First-principles data

Compound & Space group & Method & Formation energy [eV/atom] \\
\hline
FeNi$_8$ & I4/mmm, No. 139 & r2SCAN & -0.1 \\
Na$_2$MgH$_4$ & I4/mmm, No. 139 & r2SCAN+rVV10 & -0.3 \\
BaVOF$_4$ & Fdd2, No. 43 & r2SCAN+U & -3.5 \\
inverse perovskite La$_3$InN & - & r2SCAN & -1.0 \\
CsNaCdS$_2$ & I$\bar{4}$m2, No. 119 & r2SCAN & -1.2 \\
Fe$_7$Ga & I4/mmm, No. 139 & r2SCAN & -0.1 \\
LaCu$_3$Ni$_4$O$_{12}$ & Im$\bar{3}$, No. 204 & r2SCAN & -1.3 \\
CdMn$_2$I$_6$ & P$\bar{3}$1m, No. 162 & r2SCAN+U+rVV10 & -0.8 \\
C$_{17}$H$_{17}$O$_2$N & P$\bar{1}$, No. 2 & r2SCAN+D4 & -0.1 \\
Fe$_5$B$_3$ & I4/mcm, No. 140 & r2SCAN & -0.2 \\
Ba$_3$Ta$_4$O$_{12}$ & Im$\bar{3}$m, No. 229 & r2SCANh & -3.2 \\
V$_3$Co$_3$Ga$_2$ & Pn$\bar{3}$m, No. 224 & r2SCAN & -0.3 \\